First-principles data

Compound	Symmetry	Functional	Remark	Magnetization M [Bohr magnetons per atom]
ScCu4Sn	F-43m	r²SCAN	-	0.00
Y4AgSe3	Cmmm	r2SCAN+rVV10	-	0.00
Na2Pt2Ge	P-3m1	optB86b-vdW	-	0.00
CSe15O32	Cm	HSE06+D3	-	0.00
Zr9C4O2	P-3c1	r²SCAN	the magnetic order is undecided	0.06
Ba5YO6	C2/m	r2SCAN+rVV10	-	0.00
Li4CoH5	I4/m	r²SCAN	-	0.00
La2O2(O2)	C2/m	r2SCAN+rVV10	-	0.00
La4Ir2Br	R-3m	r2SCAN+D4	-	0.00
Ti8O13	R-3	r2SCAN+U+rVV10	-	0.00
ScInS3	Cmc21	optB86b-vdW	-	0.00
HgTeI	C2/m	r2SCAN+rVV10	-	0.00
SrLaFeO4	I4mm	r2SCAN+U	-	0.00
calcium pyrovanadate	P-1	r²SCAN	-	0.00
ScCrO3	Pnma	r2SCAN+U	-	0.00
KVMoO6	Pnma	r²SCAN	-	0.00
La2YNi	Pnma	r²SCAN	the magnetic order is undecided	0.08
CaMg7Ni16O32	I-42m	r2SCAN+U	-	0.29
Pd8Au2Hg	C2/m	r²SCAN	the magnetic order is undecided	0.07
BaRu3O12	R3c	r²SCAN	the magnetic order is undecided	0.12
Ba2BiIrO6	R-3	r²SCAN	the magnetic order is undecided	0.20
VSiAs	P4/nmm	r²SCAN	-	0.00
YWC2	Pnma	r²SCAN	-	0.00
ferric titanate	C2/c	r2SCAN+U	-	0.00